Within HSE06, BaPbCdO₂Br₂ in Cm is found to have a calculated min. direct gap of 3.786 eV.
Within PBEsol, Li2TlGaS4 in I-4 (remark: without LO-TO splitting) is found to have a highest phonon wavenumber at q = 0 (without LO–TO splitting) of 399 cm^-1.
Ti₃CuZn₂ in P4/mmm was studied in MACE-MPA-0 (machine-learned potential), where its elastic constant C44 equals 89.48 GPa, its ν (Hill average) equals 0.337, its longitudinal wave speed c_L in a polycrystal equals 5.310 km/s, its transverse acoustic velocity v_T in polycrystalline form equals 2.633 km/s and its elastic Debye temperature θ_D equals 354.8 K.
LuAl₂GaN₄ in Pmm2 was studied in r²SCAN (remark: without LO-TO splitting), where its highest phonon wavenumber at q = 0 (without LO–TO splitting) equals 718 cm^-1.
Within PBEsol, AgSbSn2 in P4/mmm is found to have a mean density of states in a window of roughly ±0.2 eV centred on E_F of 0.530 states/eV per atom and an avg. Fermi velocity v_F of 9.285 10⁵ m/s.
Within SevenNet-0 (machine-learned potential), Li₃AgSi₂O₆ in P2₁ is found to have a volume of 11.4 Å³ per atom.
Within PET-OMAD-S (machine-learned potential), TiSi₃C₄ in P3m1 (under uniaxial strain of +1.6% in the [0001] direction) is found to have a volume of 11.1 Å³ per atom.
Sc2MnAuC in P4/mmm was studied in PBEsol (remark: not the ground state; doubtful: the cells may be in different spin or electronic states, so their differences needn't come from the stated change; without LO-TO splitting), where its highest phonon wavenumber at q = 0 (without LO–TO splitting) equals 769 cm^-1.
Within r²SCAN+rVV10+SOC, In₂HfN₂ in R3̄m is found to have a calculated min. direct gap of 0.155 eV.
Within PET-OMAD-S (machine-learned potential), TiW₂CN₂ in Amm2 (remark: without LO-TO splitting) is found to have a highest phonon wavenumber at q = 0 (without LO–TO splitting) of 666 cm^-1.
InGa2P2As in Cm was studied in HISS, where its calculated min. direct gap equals 2.103 eV.
VRuIr₆ in P4/mmm was studied in MACE-MPA-0 (machine-learned potential), where its Hill shear modulus equals 230.8 GPa, its Young's modulus E in the Hill approximation equals 579.0 GPa, its elastic constant C11 equals 725.3 GPa, its elastic constant C12 equals 196.3 GPa, its elastic constant C13 equals 264.4 GPa and its elastic constant C33 equals 636.2 GPa.